PBEsol ΔSCF on r2SCAN+rVV10 geometries predicts that an O atom (in C5H8InO3; bonded to C and In; one of 2 alike) of the adsorbed product of the step O-In(acac)2* + H2O → O-In(OH)(acac)* + Hacac (earlier: In(acac)3 binds at O-H and loses acac as Hacac) on amorphous InGaZnO₄ with a surface OH density of 6.9 nm⁻² (coverage 0.86 per nm²) (remark: its lab check passed, but had no case like this; one small patch, and a learned potential made the glass; the surface is metastable, as it has a lower form; the product may have lower forms) has a core-level O 1s binding energy (from the vacuum level of the adsorbate-free surface, calibrated to one measured line) of 536.65 eV and a core-level O 1s binding-energy shift (relative to the substrate's own line) of 2.01 eV.
RPBE ΔSCF on r2SCAN+rVV10 geometries gives an O atom (in C9H24NO3Si, which has no bond to the surface; bonded to C and Si; one of 3 alike) of reacted (3-aminopropyl)triethoxysilane (turned into C9H24NO3Si (with H from the slab, with no bond to the surface)) on 1 ML H(fcc)/Ru(0001) (coverage 0.63 per nm²) (remark: its lab check passed, but had no case like this; other products may be lower; the hole is probably overscreened in this small cell) a core-level O 1s binding energy (from the Fermi level, calibrated to one measured line) of 533.43 eV.
r2SCAN ΔSCF on r2SCAN+rVV10 geometries gives a surface O atom (bonded to H and 2 Ga; donating an H bond to O; 0.2 Å below the adsorbate-free surface's top heavy atom) beside reacted hexafluoroacetylacetone (enol) (split into C5HF6O2 (on Ga and O) and H (on O)) on bare β-Ga2O3(010) (coverage 0.73 per nm²) (remark: its lab check passed, but had no case like this; the surface is metastable, as it has a lower form; other products may be lower) a core-level O 1s binding energy (from the vacuum level of the adsorbate-free surface, calibrated to one measured line) of 537.74 eV, a core-level O 1s binding-energy shift (relative to the substrate's own line) of 1.40 eV, an initial-state part of the O 1s shift (relative to the substrate's own line) of 0.71 eV and a final-state (screening) part of the O 1s shift (relative to the substrate's own line) of 0.69 eV.
HSE06 ΔSCF on r2SCAN+rVV10 geometries gives an O atom (in C2H8NOSi; bonded to H and Si; accepting an H bond from O, donating an H bond to O) of the adsorbed product of the step O-SiH(NMe2)2* + H2O → O-SiH(NMe2)(OH)* + HNMe2 (earlier: SiH(NMe2)3 binds at O-H and loses NMe2 as HNMe2) on α-cristobalite SiO2(101) with 4.9 single silanols per nm² (coverage 0.61 per nm²) (remark: its lab check passed, but had no case like this; the product may have lower forms) a core-level O 1s binding energy (from the vacuum level of the adsorbate-free surface, calibrated to one measured line) of 538.34 eV and a core-level O 1s binding-energy shift (relative to the substrate's own line) of 0.39 eV.
r2SCAN ΔSCF on r2SCAN+rVV10 geometries gives a surface O atom (bonded to H and 2 Al, and to Zr of the adsorbate; level with the adsorbate-free surface's top heavy atom) beside the adsorbed product of the step O-H* + O-Zr(NMe2)3* → (O)2Zr(NMe2)2* + HNMe2 (earlier: Zr(NMe2)4 binds at O-H and loses NMe2 as HNMe2) on hydroxylated α-Al₂O₃(0001) termination with 15.3 μ-OH/nm² (coverage 0.73 per nm²) (remark: its lab check passed, but had no case like this; the product may have lower forms) a core-level O 1s binding energy (from the vacuum level of the adsorbate-free surface, calibrated to one measured line) of 536.19 eV, a core-level O 1s binding-energy shift (relative to the substrate's own line) of 1.95 eV, an initial-state part of the O 1s shift (relative to the substrate's own line) of 1.45 eV and a final-state (screening) part of the O 1s shift (relative to the substrate's own line) of 0.50 eV.
PBEsol ΔSCF on r2SCAN+rVV10 geometries gives an O atom (in C2H7HfNO; bonded to H and Hf) of the adsorbed product of the step (O)2Hf(NMe2)2* + H2O → (O)2Hf(NMe2)(OH)* + HNMe2 (earlier: Hf(NMe2)4 binds at O-H and loses NMe2 as HNMe2, then the grafted group loses NMe2 as HNMe2 to another O-H) on monoclinic HfO₂(1̄11) hydroxylated to 2.3 bridged and 2.3 terminal OH groups/nm² (coverage 0.76 per nm²) (remark: its lab check passed, but had no case like this; the product may have lower forms) a core-level O 1s binding energy (from the vacuum level of the adsorbate-free surface, calibrated to one measured line) of 536.65 eV and a core-level O 1s binding-energy shift (relative to the substrate's own line) of 1.30 eV.
PBEsol ΔSCF on r2SCAN+rVV10 geometries gives an O atom (in C5H13AlO; bonded to C and Al, and to Si of the surface) of reacted AlMe2(OiPr) (turned into C5H13AlFO (with F from the slab, on Si)) on F-covered Si(100)-p(2×1) with all dimers doubly occupied (one F per dimer Si) (coverage 0.85 per nm²) (remark: its lab check passed, but had no case like this; other products may be lower) a core-level O 1s binding energy (from the vacuum level of the adsorbate-free surface, calibrated to one measured line) of 538.65 eV.
PBEsol ΔSCF on r2SCAN+rVV10 geometries gives a surface O atom (bonded to 3 Zr; 0.4 Å below the surface's top heavy atom; one of 6 alike) of bare m-ZrO₂(1̄11) surface (remark: its lab check passed, but had no case like this) a core-level O 1s binding energy (from the vacuum level, calibrated to one measured line) of 535.07 eV and a core-level O 1s binding-energy shift (relative to the substrate's own line) of -0.27 eV.